{"formula": "ZrSiTe", "sg": "P4/nmm", "case": "(001) surface", "xc": "DFT-r2SCAN", "remark": "on (001), next to Te and Zr, at a higher saddle than the lowest, with the bond at 1.21 Å", "N2 dissociation TS energy (r2SCAN) [eV]": 4.380}